Calculated properties

1. P6/mmm SrAg5(0001) on P63/mmc WSe2(0001): r2SCAN+rVV10 (remark: this method failed a lab check: work of separation) work of separation W_sep 0.73 J/m2
2. TiCr2 on Si(111): DFT-r2SCAN interfacial energy 0.08 J/m2
3. Rh(111)–Sc2O3(110) interface: r2SCAN+rVV10 (remark: this method failed a lab check: a work of adhesion's change between two substrates) work of separation W_sep 1.57 J/m2, work of adhesion (limited to the metal's work of cohesion) 1.57 J/m2, contact angle 114 deg
4. LaRh3/GaAs(001) interface: r2SCAN with HSE06 band edges (remark: this method failed its lab check) Schottky barrier Φn 0.60 eV, Schottky barrier Φp 0.63 eV
5. largely disordered W3La on amorphous HfO2, interfacial oxygen 2 nm⁻²: DFT-r2SCAN (remark: a learned potential made the glass; this method failed its lab check) effective metal work function 3.524 eV
6. Ti(0001)–TiSi(210) interface: r2SCAN+rVV10 (remark: this method failed its lab check) work of separation W_sep 3.89 J/m2, work of adhesion (limited to the metal's work of cohesion) 3.89 J/m2, contact angle 52 deg
7. film of SrNb4O6(001) on Ag3PO4(100): r2SCAN+rVV10 with HSE06 band edges (remark: this method failed a lab check: a barrier's change between two metals on one substrate) Schottky barrier Φn 1.01 eV, Schottky barrier Φp 0.75 eV
8. Al0.25Ga0.75N/GaN on Mg0.125Zn0.875O(0001): HSE06 + SOC (remark: this method failed a lab check: barrier for holes) valence band offset (Al0.25Ga0.75N relative to GaN) -0.138 eV